DFT results

When Au<sub>2</sub>Zn<sub>3</sub> (P-3m1) is calculated with hybrid DFT (HSE06), the DOS within ~0.4 eV of E<sub>F</sub> is 0.308 states/eV per atom. When a neutral native Ta interstitial (Ta<sub>i</sub>) in HfTa<sub>2</sub>SnSe<sub>8</sub> (P2/m) (36-atom simulation cell) is calculated with HISS, the DOS within ~0.4 eV of E<sub>F</sub> is 0.188 states/eV per atom.